{"formula": "YF₃ bulk phase", "sg": "Pnma", "case": "etch reaction YF3(s) + 3 HBr(g) → YBr3(g) + 3 HF(g)", "xc": "rev-vdW-DF2//r2SCAN+rVV10", "remark": "only r2SCAN+rVV10 has a lab check's verdict", "overall reaction energy per atom removed [eV]": 4.33}
{"formula": "glassy GaF₃", "case": "reaction Ga* + 3 F* + 2 C2H6(g) → Ga vacancy + GaF(C2H5)2(g) + 2 HF(g) at a top Ga atom (originally bonded to 5 F), 1.39 nm² cell", "xc": "r2SCAN+rVV10", "remark": "this method missed its lab check on which materials etch; one site of one small amorphous model", "overall reaction energy per atom removed [eV]": 4.86}
{"formula": "BaF₂(111)", "case": "reaction Ba* + 2 F* + 2 NH3(g) → Ba vacancy + BaF2(NH3)2(g) at a top Ba atom (originally bonded to 7 F), 1.48 nm² cell", "xc": "RPBE//r2SCAN+rVV10", "remark": "not checked against measurements", "overall reaction energy per atom removed [eV]": 3.35}
{"formula": "CaF2(111)", "case": "reaction Ca* + 2 F* + TMEDA(g) → Ca vacancy + CaF2(TMEDA)(g) (TMEDA = tetramethylethylenediamine) at a top Ca atom (originally bonded to 7 F), 1.52 nm² cell", "xc": "r2SCAN+rVV10", "remark": "not checked against measurements", "overall reaction energy per atom removed [eV]": 4.82}
{"formula": "fluorinated rutile SnO2(110), with 9.3 F per nm²", "case": "reaction Sn* + 4 F* + C2H6(g) → Sn vacancy + SnF3(C2H5)(g) + HF(g) at a top Sn atom (originally bonded to 5 O and 1 F), 1.29 nm² cell", "xc": "HSE06-D3(BJ)//r2SCAN+rVV10", "remark": "r2SCAN+rVV10 missed its lab check on which materials etch; sensitive to the slab's thickness", "overall reaction energy per atom removed [eV]": 5.89}
{"formula": "ZnF₂(101)", "case": "reaction Zn* + 2 F* + 2 Hhfac(g) → Zn vacancy + Zn(hfac)2(g) + 2 HF(g) at a top Zn atom (originally bonded to 5 F), 1.32 nm² cell", "xc": "ωB97M-V//r2SCAN+rVV10", "remark": "r2SCAN+rVV10 missed its lab check on which materials etch; a structure isn't fully relaxed", "overall reaction energy per atom removed [eV]": 2.28}
{"formula": "SnF4(001)", "case": "reaction Sn* + 4 F* + CF3COOH(g) → Sn vacancy + SnF3(CF3COO)(g) + HF(g) at a top Sn atom (originally bonded to 6 F), 1.65 nm² cell", "xc": "r2SCAN+rVV10", "remark": "this method missed its lab check on which materials etch", "overall reaction energy per atom removed [eV]": 4.48}
{"formula": "LaF₃ bulk phase", "sg": "P-3c1", "case": "etch reaction LaF3(s) + CF3COOH(g) → LaF2(CF3COO)(g) + HF(g)", "xc": "r2SCAN+rVV10", "overall reaction energy per atom removed [eV]": 4.31}
{"formula": "α-AlF3(01-12) at its sixfold site", "case": "reaction Al* + 3 F* + 3 H2O(g) → Al vacancy + Al(OH)3(g) + 3 HF(g) at a top Al atom (originally bonded to 6 F), 1.92 nm² cell", "xc": "rev-vdW-DF2//r2SCAN+rVV10", "remark": "r2SCAN+rVV10 missed its lab check on which materials etch", "overall reaction energy per atom removed [eV]": 6.22}
{"formula": "α-Al₂O₃(0001) slab with a fluorinated surface holding 15.3 F per nm²", "case": "reaction Al* + 3 F* + 2 CH3COOH(g) → Al vacancy + AlF(CH3COO)2(g) + 2 HF(g) at a top Al atom (originally bonded to 3 O and 3 F), 1.37 nm² cell", "xc": "rev-vdW-DF2//r2SCAN+rVV10", "remark": "r2SCAN+rVV10 missed its lab check on which materials etch", "overall reaction energy per atom removed [eV]": 3.71}
{"formula": "fluorinated (111)-oriented slab of bixbyite Y₂O₃ with 3.1 × 10¹⁴ fluorine atoms per cm²", "case": "reaction Y* + 3 F* + 2 Si(CH3)3(OCH3)(g) → Y vacancy + YF(OCH3)2(g) + 2 SiF(CH3)3(g) at a top Y atom (originally bonded to 3 O and 3 F), 1.94 nm² cell", "xc": "ωB97M-V//r2SCAN+rVV10", "remark": "r2SCAN+rVV10 missed its lab check on which materials etch", "overall reaction energy per atom removed [eV]": 9.10}
{"formula": "β-ZrF4(100) with one added ZrF4 unit", "case": "reaction Zr* + 4 F* + 2 NH3(g) → ZrF2(NH2)2(g) + 2 HF(g) at the added Zr atom (originally bonded to 6 F), 1.54 nm² cell", "xc": "rev-vdW-DF2//r2SCAN+rVV10", "remark": "r2SCAN+rVV10 missed its lab check on which materials etch", "overall reaction energy per atom removed [eV]": 3.80}
{"formula": "δ-ZnCl2(100)", "case": "reaction Zn* + 2 Cl* + 2 HI(g) → Zn vacancy + ZnI2(g) + 2 HCl(g) at a top Zn atom (originally bonded to 4 Cl), 1.82 nm² cell", "xc": "r2SCAN+rVV10", "remark": "this method missed its lab check on which materials etch", "overall reaction energy per atom removed [eV]": 2.06}
{"formula": "InF3(01-12)", "case": "reaction In* + 3 F* + 2 CH3CN(g) → In vacancy + InF3(CH3CN)2(g) at a top In atom (originally bonded to 6 F), 1.17 nm² cell", "xc": "HSE06-D3(BJ)//r2SCAN+rVV10", "remark": "not checked against measurements", "overall reaction energy per atom removed [eV]": 3.14}
{"formula": "F-terminated m-ZrO₂(1̄11) (18.0 F nm⁻²)", "case": "reaction Zr* + 4 F* + 4 iPrOH(g) → Zr vacancy + Zr(OiPr)4(g) + 4 HF(g) at a top Zr atom (originally bonded to 6 F; already out on the surface, 6.4 Å from its lattice site), in a rebuilt form of the surface, 1.33 nm² cell", "xc": "RPBE//r2SCAN+rVV10", "remark": "r2SCAN+rVV10 missed its lab check on which materials etch; the surface has many rebuilt forms, and lower ones may exist; the surface is metastable, as it has a lower form", "overall reaction energy per atom removed [eV]": 3.12}
{"formula": "CoO bulk phase", "sg": "Fm-3m", "case": "etch reaction CoO(s) + 2 CH3COOH(g) → Co(CH3COO)2(g) + H2O(g)", "xc": "rev-vdW-DF2//r2SCAN+rVV10", "remark": "only r2SCAN+rVV10 has a lab check's verdict; another spin state is close in energy", "overall reaction energy per atom removed [eV]": 0.87}
{"formula": "MgF₂ bulk phase", "sg": "P42/mnm", "case": "etch reaction MgF2(s) + en(g) → MgF2(en)(g) (en = ethylenediamine)", "xc": "RPBE//r2SCAN+rVV10", "remark": "only r2SCAN+rVV10 has a lab check's verdict", "overall reaction energy per atom removed [eV]": 1.38}
{"formula": "CdF₂(111)", "case": "reaction Cd* + 2 F* + 2 H(Me2amd)(g) → Cd vacancy + Cd(Me2amd)2(g) + 2 HF(g) (Me2amd = N,N'-dimethylacetamidinate) at a top Cd atom (originally bonded to 7 F), 1.50 nm² cell", "xc": "RPBE//r2SCAN+rVV10", "remark": "r2SCAN+rVV10 missed its lab check on which materials etch", "overall reaction energy per atom removed [eV]": 2.70}
{"formula": "LiF(100)", "case": "reaction Li* + F* + CF3COOH(g) → Li vacancy + Li(CF3COO)(g) + HF(g) at a top Li atom (originally bonded to 5 F), 1.18 nm² cell", "xc": "HSE06-D3(BJ)//r2SCAN+rVV10", "remark": "r2SCAN+rVV10 missed its lab check on which materials etch", "overall reaction energy per atom removed [eV]": 3.57}
{"formula": "HfF4(-111)", "case": "reaction Hf* + 4 F* + HCl(g) → Hf vacancy + HfF3Cl(g) + HF(g) at a top Hf atom (originally bonded to 6 F), 1.78 nm² cell", "xc": "RPBE//r2SCAN+rVV10", "remark": "r2SCAN+rVV10 missed its lab check on which materials etch", "overall reaction energy per atom removed [eV]": 1.37}
{"formula": "(100)-oriented MgO with a clean surface", "case": "reaction Mg* + 2 HCl(g) + en(g) → Mg vacancy holding 2 H + MgCl2(en)(g) (en = ethylenediamine) at a top Mg atom (originally bonded to 5 O), 1.41 nm² cell", "xc": "rev-vdW-DF2//r2SCAN+rVV10", "remark": "not checked against measurements", "overall reaction energy per atom removed [eV]": -1.07}
{"formula": "Ni(111) + adatom", "case": "reaction Ni* + 2 HCl(g) + 2 N2H4(g) → NiCl2(N2H4)2(g) + H2(g) at the added Ni atom (originally bonded to 3 Ni), 1.30 nm² cell", "xc": "rev-vdW-DF2//r2SCAN+rVV10", "remark": "not checked against measurements; another spin state is close in energy", "overall reaction energy per atom removed [eV]": -2.71}
{"formula": "anatase TiO₂(101) after fluorination to 10.3 F nm⁻²", "case": "reaction Ti* + 4 F* + HI(g) → Ti vacancy + TiF3I(g) + HF(g) at a top Ti atom (originally bonded to 4 O and 2 F), 1.16 nm² cell", "xc": "rev-vdW-DF2//r2SCAN+rVV10", "remark": "r2SCAN+rVV10 missed its lab check on which materials etch", "overall reaction energy per atom removed [eV]": 3.21}
{"formula": "MnCl2(10-14)", "case": "reaction Mn* + 2 Cl* + HBr(g) → Mn vacancy + MnClBr(g) + HCl(g) at a top Mn atom (originally bonded to 5 Cl), 1.58 nm² cell", "xc": "rev-vdW-DF2//r2SCAN+rVV10", "remark": "r2SCAN+rVV10 missed its lab check on which materials etch", "overall reaction energy per atom removed [eV]": 2.22}
{"formula": "CuCl bulk phase", "sg": "F-43m", "case": "etch reaction CuCl(s) + Htfac(g) → Cu(tfac)(g) + HCl(g) (tfac = trifluoroacetylacetonate)", "xc": "r2SCAN+rVV10", "overall reaction energy per atom removed [eV]": 2.67}
{"formula": "HfF₄(1̄11)", "case": "reaction Hf* + 4 F* + 2 Al(CH3)3(g) → Hf vacancy + HfF2(CH3)2(g) + 2 AlF(CH3)2(g) at a top Hf atom (originally bonded to 6 F), 1.78 nm² cell", "xc": "r2SCAN+rVV10", "remark": "this method missed its lab check on which materials etch", "overall reaction energy per atom removed [eV]": 3.32}
{"formula": "AgCl(100)", "case": "reaction Ag* + Cl* + Hhfac(g) → Ag vacancy + Ag(hfac)(g) + HCl(g) at a top Ag atom (originally bonded to 4 Cl), 1.81 nm² cell", "xc": "r2SCAN+rVV10", "remark": "this method missed its lab check on which materials etch; the whole slab distorted, so it may not be the real surface", "overall reaction energy per atom removed [eV]": 3.38}
{"formula": "bulk SrF2", "sg": "Fm-3m", "case": "etch reaction SrF2(s) + 2 CO(g) → SrF2(CO)2(g)", "xc": "HSE06-D3(BJ)//r2SCAN+rVV10", "remark": "only r2SCAN+rVV10 has a lab check's verdict", "overall reaction energy per atom removed [eV]": 3.99}
{"formula": "bulk LaCl3", "sg": "P63/m", "case": "etch reaction LaCl3(s) + 2 CF3COOH(g) → LaCl(CF3COO)2(g) + 2 HCl(g)", "xc": "ωB97M-V//r2SCAN+rVV10", "remark": "only r2SCAN+rVV10 has a lab check's verdict", "overall reaction energy per atom removed [eV]": 3.30}
{"formula": "fluorinated (111)-oriented slab of bixbyite In₂O₃ with 3.4 × 10¹⁴ fluorine atoms per cm²", "case": "reaction In* + 3 F* + CH3COOH(g) → In vacancy + InF2(CH3COO)(g) + HF(g) at a top In atom (originally bonded to 3 O and 3 F), 1.78 nm² cell", "xc": "rev-vdW-DF2//r2SCAN+rVV10", "remark": "r2SCAN+rVV10 missed its lab check on which materials etch", "overall reaction energy per atom removed [eV]": 4.92}
{"formula": "ScF₃ bulk phase", "sg": "Pm-3m", "case": "etch reaction ScF3(s) + PEt3(g) → ScF3(PEt3)(g)", "xc": "RPBE//r2SCAN+rVV10", "remark": "only r2SCAN+rVV10 has a lab check's verdict", "overall reaction energy per atom removed [eV]": 1.36}
{"formula": "FeCl₂ bulk phase", "sg": "C2/m", "case": "etch reaction FeCl2(s) + Hhfac(g) → FeCl(hfac)(g) + HCl(g)", "xc": "HSE06-D3(BJ)//r2SCAN+rVV10", "remark": "only r2SCAN+rVV10 has a lab check's verdict", "overall reaction energy per atom removed [eV]": 1.99}